When neutral V(Al) (next to 4 Al, 2 Ir and 8 Sc) in orthorhombic Al3 Ir1 Sc4 in Pmmm (relative to the pure elements, supercell of 32 atoms) is calculated with PET-MAD-S 1.6 (machine-learned potential), the E_f is 1.35 eV.
When neutral V(Ga) (2-fold site) in hexagonal Ba1 Co2 Ga9 in P6/mmm (relative to the pure elements, supercell of 24 atoms) is calculated with PBEsol, the E_f is 1.84 eV.
We ran optB88-vdW on a neutral Au-on-Mg antisite in MgScAu4Zn2 in R-3m (32-atom cell, from the pure elements) (remark: doubtful: it includes the strain energy of another functional's geometry) and found that its E_f is 1.63 eV.
When neutral V(Pt) in trigonal Pt1 Ru2 Sc3 in P3̄m1 (relative to the pure elements, supercell of 36 atoms) is calculated with r²SCAN-L (remark: doubtful: it includes the strain energy of another functional's geometry), the E_f is 3.44 eV.
When neutral Ga(Zr) (site 1 of 2) in hexagonal Au1 Ga1 N2 Zr4 in P6̄m2 (relative to the pure elements, supercell of 32 atoms) is calculated with PBEsol, the E_f is 3.13 eV.
We ran PET-OMat-S (machine-learned potential) on neutral V(P) (site 3 of 6) in rhombohedral Al1 In6 P6 Sb1 in R3m (relative to the pure elements, supercell of 42 atoms) and found that its E_f is 1.81 eV.
When a neutral Si vacancy (site 3 of 4) in Ti3PtSi4 in Pm (32-atom cell, from the pure elements) is calculated with vdW-DF (remark: doubtful: it includes the strain energy of another functional's geometry), the E_f is 0.19 eV.
We ran MACE-MPA-0 (machine-learned potential) on a neutral Pd vacancy in Mn2Pt9Pd in P4/mmm (48-atom cell, from the pure elements) and found that its E_f is 0.94 eV.
We ran HSE06 on neutral Al(Au) (5-fold site) in tetragonal Al2 Au2 Sr1 in P4/nmm (relative to the pure elements, supercell of 40 atoms) (remark: doubtful: it includes the strain energy of another functional's geometry) and found that its E_f is 0.98 eV.
We ran r2SCAN on neutral Cᵢ in hexagonal C2 Ge1 Hf4 S1 in P6̄m2 (relative to the pure elements, supercell of 32 atoms) and found that its E_f is 0.89 eV.
When a neutral Au vacancy in LaAuS2 in Pmma (32-atom cell, from the pure elements) is calculated with MACE-MPA-0 (machine-learned potential), the E_f is 0.79 eV.
We ran optB88-vdW on neutral Zr(Y) in tetragonal N5 Y4 Zr1 in I4/m (relative to the pure elements, supercell of 30 atoms) (remark: doubtful: it includes the strain energy of another functional's geometry) and found that its E_f is 0.14 eV.